LuNbC2 [R-3m] by r²SCAN (remark: doubtful: it includes the strain energy of another functional's geometry) → ΔE_f -0.74 eV per atom
HfMoC [P3m1, trigonal] by GGA-PBEsol → ΔE_f -0.46 eV per atom
CdGeO2Cl2 [Pmm2, orthorhombic] by PBE+D3(BJ) → ΔE_f -1.14 eV per atom
La2ScInO6 [P4/mmm] by GGA-PBEsol → ΔE_f -2.87 eV per atom